At the r2SCAN level, Al2GaInSe6 in P-3m1, no. 164 shows a density of 4.881 g/cm³, a mean distance to the nearest neighbour of 2.521 Å, a lattice constant a of 3.858 Å, a lattice constant c of 18.80 Å and a mean distance from the Al site to its 5 nearest neighbours of 2.706 Å.

According to PBEsol, a sheet of Ti2SSe3 (-0.75% uniaxial strain in its plane, at right angles to a shortest lattice vector) has a calculated band gap of 0.0 eV.

According to rev-vdW-DF2, Co4HfSc in F-43m, no. 216 has a calculated band gap of 0.0 eV.

According to r²SCAN+SOC, PbTiO3 in Pm-3m (remark: doubtful) has an electron effective mass of 0.69 electron masses.

At the PBE level, As2BrClMg4 in P2/m, no. 10 (remark: doubtful: the cell's symmetry or starting geometry may have kept it from a lower structure) shows a calculated band gap of 0.7 eV.

At the LDA level, Cd3MgS4 in Amm2, no. 38 (uniaxial strain ∥ [001]: -1.5%) shows a volume of 23 Å³ per atom.

According to WC, Fe2MnNi9 in P-3m1, no. 164 ((0001) biaxial strain, ε = -0.75%) has a density of states within about 0.4 eV of the Fermi level of 0.836 states/eV per atom, a spin polarisation near the Fermi level of -31.22 % and a largest spin moment on one atom of 3.064 μB.

At the B3LYP+D3(BJ)-ATM level, HfO4Ti in C2/m, no. 12 ((001) biaxial strain, ε = +4.5%) shows a calculated band gap of 5.0 eV. When HfO4Ti (orthorhombic, Pbcn) is measured, the optical gap is 3.42 eV (nanostructure, nanocrystalline sputtered film, allowed indirect transition, optical transmission).